First-principles data

HSE predicts that the (0001) surface of hexagonal LaH3O3 in P63/m (5.7 Å film) has an EA of 1.04 eV.
GGA-PBEsol predicts that the (010) face of strontium metavanadate (SrV<sub>2</sub>O<sub>6</sub>) in C2/m (7.3 Å thick film) has an EA of 3.77 eV.
PBEsol+SOC predicts that the (010) M'-type gadolinium tantalate surface (10.9 Å thick film) has an EA of 4.31 eV.
PBEsol+D3(BJ) gives the (11-20) BeMgSe<sub>2</sub> surface in P3m1 (7.8 Å thick film) an EA of 3.03 eV.
HSE03 predicts that the (110) surface of SrAuAs in I41md (7.7 Å film) has an EA of 3.37 eV.
BLYP predicts that the (100) KCO<sub>2</sub>H surface in Cmcm (11.7 Å thick film) has an EA of 2.18 eV.
rMS-RPBEl gives the (001) α-silver metavanadate surface (10.6 Å thick film) an EA of 4.53 eV.
r²SCAN+D3(BJ) gives a (11-20)-oriented FrRuF6 surface in R-3m (8.1-Å-thick slab) an EA of 6.06 eV.
GGA-PBEsol gives the (11-20) AlIn<sub>3</sub>Sb<sub>4</sub> surface in P3m1 (4.5 Å thick film) an EA of 3.72 eV.
OFR2 predicts that the (110) AgCaF<sub>4</sub> surface in I4<sub>1</sub>/a (8.1 Å thick film) has an EA of 6.94 eV.
DFT-LDA gives the (101) Cl<sub>4</sub>Cs<sub>2</sub>I<sub>2</sub>Te surface in I4/mmm (6.3 Å thick film) an EA of 3.76 eV.
HSE predicts that the (10-11) As<sub>2</sub>Mg<sub>2</sub>Sr surface in P-3m1 (13.5 Å thick film) has an EA of 2.10 eV.